Within HSE06, an In atom occupying a Hg lattice site in Cu2HgSiSe2Te2 (space group Fmm2) (1 out of 4) (remark: doubtful: it includes the strain energy of another functional's geometry) is found to have a substitution energy of 0.21 eV.